compound  space group  system  method  remark  result
Mg3Mo5Rh4 (001)  P4/mmm  -  DFT-r2SCAN  -  surface energy 1.65 J/m2
NaYAg3Sc3Se8  R-3m  -  DFT-r2SCAN  -  shear modulus 25 GPa; Young's modulus 67 GPa
Hf5Ir3B (11-21)  P63/mcm  -  DFT-PBEsol  -  surface energy 2.07 J/m2
CoAlO3  R-3  -  r²SCAN+U+rVV10  -  bulk modulus 268 GPa
MnV5Cl12  P-3m1  -  r²SCAN+U+rVV10  without scattering by spins  lattice thermal conductivity along a at 300 K by the Boltzmann equation in r2SCAN+U 5.05 W/(m K); lattice thermal conductivity along b at 300 K by the Boltzmann equation in r2SCAN+U 5.05 W/(m K); lattice thermal conductivity along c at 300 K by the Boltzmann equation in r2SCAN+U 3.92 W/(m K); mean lattice thermal conductivity with one isotope of each element at 300 K by the Boltzmann equation in r2SCAN+U 4.78 W/(m K); lattice thermal conductivity in its best direction at 300 K by the Boltzmann equation in r2SCAN+U 5.05 W/(m K)
Ca4Al3CrSiBO14  P1  -  r²SCAN+U  -  volume 12.1 Å³/atom
La3Mo2O10  P1  -  r²SCAN+U  -  density 5.93 g/cm³; energy above competing phases 47 meV/atom
K4Pd2TeSe2S  Pmm2  (010) surface  r²SCAN+rVV10  -  surface energy 0.75 J/m2